compound & space group & case & functional & remark & result \\
\hline
theta-alumina & #12 & nitrogen substitutional on oxygen (N_O), O site type: 3 × Al at mean 1.79 Å, spin polarization 1 μB at q = 0 and 0 μB at q = -1, metastable minimum used for q = -1 & HISS & - & mass-weighted atomic displacement between the relaxed 0 and -1 charge states 1.35 amu^½ Å; largest shift in atomic position between the relaxed 0 and -1 charge states 0.14 Å \\
amorphous In-Ga oxide (In:Ga = 3:1) & - & In atom (neighbours O at 2.09, 2.10, 2.12 and 2.14 Å; nearest metal Ga at 3.00 Å; 2.56 Å from the defect) at an O vacancy with one H 3.9 Å away (charge 0; as H on metal; the missing O was bonded to 1 In and 2 Ga; the metals nearest to the vacant site are Ga at 1.4 Å, In at 2.2 Å, In at 2.5 Å, In at 2.6 Å and In at 3.6 Å) & DFT (r2SCAN) & a learned potential made the glass; this form is never the stable one in HSE06 & s-channel spin population in the atom's projector augmented-wave sphere 0.009 electrons; p component of the local spin magnetization in the PAW sphere 0.012 electrons; spin-up minus spin-down d occupation in the atom's PAW sphere 0.007 electrons \\
2×1-reconstructed 3C-SiC(001) surface, otherwise fully H-terminated & - & reaction B(CH3)3(g) → B(CH3)2* + CH3* (dissociative adsorption) at the two atoms of one dimer (bare Si and bare Si), periodic surface cell, 1.52 nm² & r2SCAN+rVV10 & - & B-Si internuclear distance across the new bond in the optimized product structure 2.04 Å; C-Si internuclear distance across the new bond in the optimized product structure 1.89 Å \\
α-cristobalite SiO₂(101) slab bearing 4.9 single silanols (≡Si-OH) per square nanometer of surface & - & band of the O-H stretch of weakly hydrogen-bonded OH bonded to Si (one mode per cell) at the reacting site before the step Si-O-H* + HfCl4 → Si-O-HfCl3* + HCl (earlier: SiCl4 binds at O-H and loses Cl as HCl, then H2O replaces the grafted group's Cl with OH, releasing HCl (three times)), supercell cross-section 1.6 nm² & r2SCAN+rVV10 & such values missed their lab check in r2SCAN+rVV10 & harmonic normal-mode frequency 3757 cm^-1; harmonic frequency with H replaced by D 2737 cm^-1 \\
nickel (Ni) & #225 & zirconium-vacancy complex (V_Ni–Zr_Ni), at the energy minimum of the migration path & DFT (PBEsol) & the same calculation in RPBE missed its lab check & lowest eigenvalue of the elastic dipole tensor (positive for lattice expansion) 1.4 eV; P_2, elastic dipole tensor eigenvalue with P_1 ≤ P_2 ≤ P_3 (positive for expansion) 8.6 eV; largest principal value of the elastic dipole tensor (positive for lattice expansion) 9.6 eV \\
clean (0001) surface of ruthenium & - & band of the O-C stretch of CH2 bonded to O and Ru (mixed with the wag of CH2 bonded to O and Ru; one mode per cell) at the reacting site after the step OMe* → H2C=O* + H* (earlier: OMe is adsorbed alone), supercell cross-section 1.0 nm² & rev-vdW-DF2 & such values missed their lab check in r2SCAN+rVV10; the product may have lower forms & harmonic normal-mode frequency 902 cm^-1 \\
non-crystalline Al₂O₃ layer over a non-crystalline InGa₃Zn₂O₈ underlayer & - & O vacancy with added 2 H (charge +2; 0.1 Å into the amorphous Al2O3 from the interface; nearest its centre are H at 0.6 Å, H at 1.4 Å and Al at 1.8 Å) in a stack & PBEsol on HSE06 geometries & atoms' shifts narrowly missed their lab check; one small model of the interface; includes a wider rearrangement of the stack & defect-induced initial-state Al 2p CLS of a single atom at 3.3 Å from the centre of the defect 0.22 eV; defect-induced initial-state Zn 2p CLS of a single atom at 3.4 Å from the centre of the defect 0.78 eV; initial-state contribution to the defect-induced O 1s binding-energy shift ΔE_B of an individual atom 3.6 Å from the defect center (algebraically lower of 2 distinct shifts at that distance) 0.45 eV; initial-state O 1s BE shift due to the defect for the atom with the higher of 2 distinct values 3.6 Å from its center 0.55 eV; defect-induced initial-state Ga 2p CLS of a single atom at 3.7 Å from the centre of the defect 0.64 eV; defect-induced initial-state Al 2p CLS of a single atom at 3.9 Å from the centre of the defect 0.60 eV \\
θ-TaN(0001), with a full layer of NH in the places of the next N & - & Cl atom (in Cl3Ta; bonded to Ta; accepting an H bond from N; Cl-Ta 2.51 Å) of the adsorbed product of the step N-TaCl4* + H → N-TaCl3* + HCl (earlier: TaCl5 binds at N-H and loses Cl as HCl), coverage 1.12 per nm² & r2SCAN on r2SCAN+rVV10 geometries & an idealized termination; the program warned about the relaxation's electronic state; the product may have lower forms & initial-state Bader charge of Cl (no core hole) -0.69 e; final-state Bader charge of Cl, including the core-hole charge 0.01 e; increase in the adsorbate's Bader electron population with the core hole (an overestimate of the charge transfer) 0.55 \\
amorphous indium gallium zinc oxide with an atomic ratio of In:Ga:Zn = 1:3:6 & - & Zn atom (bonded to 4 O at 1.92 to 2.04 Å), quenched sample no. 6, free of defects & r2SCAN with semicore states & such values missed their lab check; a learned potential made the glass & electric quadrupole interaction constant C_Q(⁶⁷Zn) 29.2 MHz \\
reaction Ni(iPr-amd)2* + H* → Ni(iPr-amd)* + HiPr-amd* on Si-terminated NiSi2(111) & - & HiPr-amd: N,N'-diisopropylacetamidine, iPr-amd: N,N'-diisopropylacetamidinate & harmonic transition-state theory on optB88-vdW//rev-vdW-DF2 & the same calculation in rev-vdW-DF2 missed its lab check on barriers; the path may rise further; only an estimate, as no saddle converged & log10 of the site-normalized forward rate constant in s⁻¹ at unit coverages, 200 °C -5.6; log10 of the site-normalized forward rate constant in s⁻¹ at unit coverages, 300 °C -2.5; log10 of the site-normalized forward rate constant in s⁻¹ at unit coverages, 400 °C -0.2; base-10 logarithm of the per-site reverse rate constant in s⁻¹ at 300 °C and unit coverages -15.0 \\
S-doped GaP (F-43m, 7.7×10²⁰ cm⁻³, 3.12% of P sites substituted) & - & neutral dopants in a periodic supercell, undoped r2SCAN lattice parameters & DFT (r2SCAN) & the same calculation in HSE06 missed its lab check & spin-orbit correction to the optical effective mass m*_opt in a rigid-band model of the pristine host at equal electron density 0.0 % \\
centrosymmetric orthorhombic (Pbcn) HfO₂ with Sc dopants on 9.38% and V dopants on 9.38% of the metal sites & - & fully relaxed, single Hf₂₆Sc₃V₃O₆₄ SQS & r2SCAN+rVV10 & - & cell volume normalized per cation site 35.61 Å^3 \\
wurtzite aluminum nitride & - & technetium substitutional on aluminum (Tc_Al), N↑ − N↓ equivalent to 1 μB at q = +1 and 0 μB at q = 0 & hybrid DFT (HSE06) & such barriers missed their lab check, and real ones can be far lower & classical electron capture barrier at charge +1 from the configuration coordinate diagram 2.05 eV; E_b (Marcus), electron capture, q = +1 1.56 eV; Marcus activation energy for hole capture by the defect in charge state 0 1.70 eV \\
one He atom on defective freestanding ML 1H-MoTe₂ (single Te vacancy in the top plane) & - & upper-face physisorption minimum & r2SCAN+rVV10 & - & height above the mid-plane of the sheet 4.34 Å; lateral distance d_lat to the centre of the defect 0.05 Å; Bader charge q on the He atom -0.01 e; minimum He(guest)–Te(sheet) distance 4.14 Å; displacement of the most displaced sheet atom 0.00 Å; total spin moment M_s 0.00 μ_B \\
AlH(CH3) adsorbed on Al-terminated RuAl(100) precovered with 1.9 chd per nm² & - & 1.61 nm² cell, chd: 1,3-cyclohexadiene & optB88-vdW//rev-vdW-DF2 & the same calculation in rev-vdW-DF2 missed its lab check on clean surfaces; the clean surface's cell may differ in width & adsorption energy relative to that on the clean surface (positive = destabilized) -0.13 eV \\
O vacancy near the interface of amorphous Al₂O₃ on one-layer WSe₂ & - & 1.7 Å from interface 1 in a-Al₂O₃, coordinated by 3 Al & HISS & one site in one model; a metastable level in HSE06; not converged with the cell's size; a lower structure may be missing; the same calculation in HSE06 missed its lab check & (+2/+1) charge transition level above the VBM of monolayer WSe₂ 0.52 eV \\